formula, system, theory, remark, shortest Zn–O bond length [angstrom], longest Zn-O bond distance [angstrom]
amorphous InGaZnO₄ bearing 6.9 OH groups per square nanometer, "surface Zn atom (bonded to 4 O; 2.6 Å below the adsorbate-free surface's top heavy atom) beside the adsorbed product of the step O-H* + O-HfCl3* → (O)2HfCl2* + HCl (earlier: HfCl4 binds at O-H and loses Cl as HCl), coverage 0.86 × 10¹⁴ cm⁻²", r2SCAN+rVV10, "one small patch, and a learned potential made the glass; the surface is metastable, as it has a lower form; the product may have lower forms", 1.89, 2.02
hydroxylated w-ZnO(0001) with a bridging OH coverage of 5.6 nm⁻², "surface Zn atom (bonded to 4 O; 1.2 Å below the adsorbate-free surface's top heavy atom; one of 2 alike) beside the adsorbed product of the step OH* + aniline → NHPh* + H2O, coverage 0.92 × 10¹⁴ cm⁻²", r2SCAN+rVV10, the slab has an unscreened polarization field; the product may have lower forms, 1.96, 2.09